| Compound | System | Functional | Remark | Initial-state In 1s binding energy relative to the average for indium in the defect-free film [eV] | Initial-state contribution to the In 1s binding energy shift, referenced to the same atom with no defect present [eV] |
|---|---|---|---|---|---|
| a-InGaZnO4 (cooling rate 3 K/ps) | In atom (bonded to 5 O and 1 H; to 5 O without the defect; 2.04 Å from the defect) at interstitial H (charge -1; as H on metal; nearest metals In at 1.9 Å, In at 2.0 Å, Ga at 2.7 Å, Ga at 2.8 Å and Zn at 3.0 Å) | DFT (r2SCAN) | not checked against measurements; a learned potential made the glass; usually not the lowest form at this charge; without the cell's charged background, about 0.2 eV higher per unit of positive charge; with the core hole its sign may differ | 0.17 | 0.04 |